formula & symmetry & system & theory & remark & result \\
\hline
Al₃GaC₃ & Pm, #6 & - & PBEsol+D3(BJ) & - & hole mass (harmonic mean over directions) 0.648 m_e \\
SnGeTa2O6 & C2 & - & AM05 & doubtful: it includes the strain energy of another functional's geometry & formation energy -2.1 eV per atom \\
PdIn2 & - & (111) film, about 7 Å thick, with Zn for the outermost In & HSE06 & - & work function 4.1 eV \\
MgPtPdGe & F-43m & (110) surface, 6.6 Å film & HSE06 & - & theoretical band gap 0.0 eV \\